F–Si(100)(2×1) with one Si–F bond per dimer atom, surface Si atom (bonded to 3 Si, and to Cl of the adsorbate; 1.5 Å below the adsorbate-free surface's top heavy atom) beside reacted SiHCl3 (split into Cl2FHSi (with F from the slab, with no bond to the surface) and Cl (on Si)), coverage = 0.85/nm2 | HSE06 ΔSCF on r2SCAN+rVV10 geometries (remark: its lab check passed, but had no case like this; other products may be lower) | EB(Si 2p3/2) (adsorbate-free surface E_vac = 0, calibrated to one experimental line): 106.55 eV | EB(Si 2p3/2) − EB(substrate Si 2p3/2): 0.83 eV
SiO2(101) (α-cristobalite, single SiOH: 4.9 nm⁻²), Si atom (in a molecule with no bond to the surface; bonded to N and 3 C) of intact adsorbed SiMe3(NEt2), coverage = 0.61/nm2 | r2SCAN ΔSCF on r2SCAN+rVV10 geometries (remark: its lab check passed, but had no case like this) | EB(Si 2p3/2) (adsorbate-free surface E_vac = 0, calibrated to one experimental line): 105.95 eV | EB(Si 2p3/2) − EB(substrate Si 2p3/2): -2.70 eV | initial-state component of the Si 2p3/2 binding energy shift with respect to the substrate line: -2.17 eV | final-state (screening) contribution to the Si 2p3/2 binding energy shift from the substrate line: -0.53 eV